TiSnS4, (110) film, about 8 Å thick (on the ordered crystal's own axes)
functional: r2SCAN meta-GGA
ionization potential: 6.31 eV

tantalum nitride, (10-10)-oriented film, about 8 Å thick, with Zr for the outermost Ta
functional: DFT (PBE)
density of states within about 0.2 eV of the Fermi level: 0.395 states/eV per atom

cobalt monogermanide [Pm-3m, No. 221]
functional: DFT (PBEsol)
lattice constant a: 2.882 Å
density: 9.124 g/cm³
mean distance to the nearest neighbour: 2.496 Å
mean distance from Ge to its 8 nearest neighbours: 2.496 Å
measured: CoGe (Ni3Sn4 type, C2/m): density 8.24 g/cm³ (pycnometric)

rocksalt lanthanum monotelluride (110) surface, 9.0 Å film
functional: r2SCAN meta-GGA
work function: 2.76 eV

Ba<sub>2</sub>Mg<sub>4</sub>Pb<sub>3</sub>Sb [P-4m2, No. 115]
functional: PET-OMat-S (machine-learned potential)
energy of formation: -0.42 eV per atom

CdZnCl4 [C2/m]
functional: PET-OMAD-S+D3(BJ) (machine-learned potential)
lowest optical phonon at the zone centre (negative if imaginary): 58.21 cm⁻¹

chalcopyrite copper gallium diselenide, Ge<sub>Ga</sub> defect, 1 in 8
functional: PET-OMAD-S (machine-learned potential)
substitution energy: 1.34 eV

baddeleyite-type titanium dioxide (010) surface [P2<sub>1</sub>/c, No. 14], 7.3 Å film
functional: DFT (PBEsol)
electron affinity: 3.82 eV
measured: TiO2 (rutile, P42/mnm): electron affinity 3.9 eV (approximate)